Calculated properties

[r2SCAN with half a core hole] amorphous InGaZnO4 (a-InGaZnO4), O atom (neighbours Zn at 1.88 Å (which has 4 O), Zn at 1.90 Å (4 O), In at 2.00 Å (5 O)), defect-free, melt-quenched sample 7, broadened by 1 eV, energy scale aligned to the experimental peak of ZnO (remark: such values missed their lab check; a learned potential made the glass): onset of the O K-edge absorption (where the cross-section reaches 0.25 Mb) = 531.43 eV, centroid of the O K-edge absorption (over 528 to 548 eV) = 538.99 eV, peak energy of the O K-edge absorption (1st of 4 peaks) = 536.6 eV, peak energy of the O K-edge absorption (2nd of 4 peaks) = 539.1 eV, peak energy of the O K-edge absorption (3rd of 4 peaks) = 543.2 eV, peak energy of the O K-edge absorption (4th of 4 peaks) = 546.6 eV